Calculated properties

As measured, ZnTiO3 (R-3) has a band gap of 3.1 eV. Within HSE06, ilmenite-type ZnTiO3 (space group R-3) is found to have a calculated electronic band gap of 4.8 eV.
Within HSE06, AgRh(SO4)2 (space group C2/m) is found to have a calculated electronic band gap of 3.1 eV.